First-principles data

When an interstitial H atom in WAs2Te2 (space group P3m1) is calculated with the study of a defect (r²SCAN+rVV10, against HSE06's band edges), the energy of formation of the defect with the Fermi energy at the gap centre, in the growth limit that favours it is 1.31 eV.